Within DFT (PBEsol), Be2CdS2Se [R3m] is found to have a single-crystal elastic constant C13 of 42.19 GPa, a single-crystal elastic constant C33 of 181.5 GPa, a single-crystal elastic constant C44 of 28.05 GPa, a Poisson's ratio (Voigt–Reuss–Hill average) of 0.293, a vL (polycrystal) of 5.339 km/s and a transverse sound velocity vt of the polycrystalline aggregate of 2.890 km/s.

Al3B5N5As3 [P3m1] was studied in r2SCAN meta-GGA (remark: doubtful), where its formation energy from the elements equals -0.39 eV per atom.

CSi5 [C222] was studied in r2SCAN meta-GGA, where its mass density equals 2.582 g/cc, its average nearest-neighbor distance equals 2.101 Å, its lattice constant a equals 5.060 Å, its b-axis lattice constant equals 15.15 Å, its unit-cell parameter c equals 5.117 Å and its average distance from the C site to its 4 nearest neighbors equals 1.997 Å.

B2 AlRh [Pm-3m] (biaxially strained by -1.5% in the (001) plane) was studied in DFT (PBEsol), where its average DOS within approximately ±0.2 eV of the Fermi level equals 0.319 states/eV per atom, its mean magnitude of the group velocity on the Fermi surface equals 5.247 10⁵ m/s, its E_strained − E_unstrained equals 5.874 meV/atom and its ⟨σ∥⟩ (tension positive) equals -4.138 GPa.

intermetallic FePtPdMn [I-4m2] was studied in DFT (PBEsol), where its volume equals 13.6 Å³ per atom.

C5H5NTe3 [P-1] was studied in HSE06+D3(BJ) (remark: doubtful: it includes the strain energy of another functional's geometry), where its formation energy from the elements equals 0.34 eV per atom.

Within DFT-LDA, C12H12Br12 [P-1] (remark: doubtful: it includes the strain energy of another functional's geometry) is found to have a formation energy from the elements of -0.14 eV per atom.

Within HSE06 hybrid DFT, lanthanum yttrium oxide (LaYO3) [R-3] (+1.5% biaxial strain in (11-20), no Poisson relaxation) is found to have a calculated energy band gap of 5.48 eV.

tantalum tungsten oxide (TaWO5) [C2/c] was studied in MACE-MPA-0 (machine-learned potential) (remark: without LO-TO splitting), where its top zone-centre optical mode equals 870 cm-1.

Within HSE06+D3, GeH3Cl [Cmc21] (+2% biaxial strain in (001), no Poisson relaxation) (remark: doubtful) is found to have a reciprocal of the direction-averaged inverse hole effective mass of 1.641 mₑ.

titanium vanadium boride (TiVB2) [Amm2] was studied in DFT (PBEsol), where its average DOS within approximately ±0.2 eV of the Fermi level equals 0.467 states/eV per atom and its mean magnitude of the group velocity on the Fermi surface equals 3.678 10⁵ m/s.

barium aluminum zirconium oxide (BaAl2ZrO6) [R-3] was studied in DFT (PBEsol) (remark: without LO-TO splitting), where its top zone-centre optical mode equals 640 cm-1.

C4H11NO2S [Pmn21] was studied in r2SCAN+D3(BJ), where its reciprocal of the direction-averaged inverse hole effective mass equals 1.476 mₑ.

Within PET-OMAD-S+D3(BJ) (machine-learned potential), yttrium scandium indium nitride (YScInN3) [Imm2] is found to have a formation energy from the elements of -1.35 eV per atom.

Within vdW-DF2, vanadium cobalt germanide (VCoGe2) [P4/nmm] is found to have an average DOS within approximately ±0.2 eV of the Fermi level of 0.932 states/eV per atom.

intermetallic Ir5Pd [P4/mmm] was studied in DFT-LDA, where its volume equals 14.0 Å³ per atom.

Within PET-MAD-S 1.6+D3(BJ) (machine-learned potential), Au2AlGaS4 [I222] is found to have a formation energy from the elements of -0.74 eV per atom.

intermetallic AgNiCuAl [Pmmm] was studied in optPBE-vdW, where its lowest Γ-point phonon frequency excluding acoustic modes (imaginary reported as negative) equals 90.39 cm-1.

Within DFT (PBEsol), Ta2AuNiCu2In2 [P-4m2] (remark: without LO-TO splitting) is found to have a top zone-centre optical mode of 203 cm-1.

Within PET-OMAD-S (machine-learned potential), Sc4Cu2AsPSe4 [C222] (remark: without LO-TO splitting) is found to have a top zone-centre optical mode of 338 cm-1.

Within r2SCAN meta-GGA, intermetallic Au3Al5 [Pmmm] is found to have a volume of 16.2 Å³ per atom.

PtCo4Mo2GeSi4 [I4mm] was studied in r2SCAN meta-GGA, where its magnetic moment equals 0.34 μB/atom.

intermetallic ScAuAg [P4/mmm] was studied in DFT (PBEsol) (remark: without LO-TO splitting), where its top zone-centre optical mode equals 231 cm-1.

C6H10S6 [C2] (at a pressure of 6 GPa) was studied in GW (G0W0@HSE06), where its calculated energy band gap equals 3.39 eV.